Compound, Space group, Functional, Remark, net spin moment [μB/atom]
Mg3Yb2Er2, I4/mmm, DFT (PBE), 4f moments left out, 0.0
double perovskite CaBa2TeO6, -, HSEsol, -, 0.0
BeBCN3, P21, r2SCAN meta-GGA, -, 0.0
UTiC2, Pnma, r²SCAN+rVV10, -, 0.0
MnBaN3, Pbcm, r2SCAN meta-GGA, -, 0.0
Cd3PCl3, P-3m1, DFT (PBE), -, 0.0
AcSCl, Pnma, r2SCAN meta-GGA, -, 0.0
InPrTe2, R-3m, DFT (PBE), 4f moments left out, 0.0
CrB2, R-3m, r2SCAN meta-GGA, -, 0.0
Mn2RbCl5, P6/mmm, r²SCAN+U, -, 0.0
K2LiInSb2, Ibam, r²SCAN+rVV10, -, 0.0
Nb2CN, R3m, r2SCAN meta-GGA, -, 0.0
NaSr2AuO4, P4/mmm, r2SCAN meta-GGA, -, 0.0
tetragonal TlS, I4/mcm, optB86b-vdW, -, 0.0
ReCsCl4, C2/c, r²SCAN+rVV10, -, 0.0
W2NiB2, I4/mmm, r2SCAN meta-GGA, -, 0.0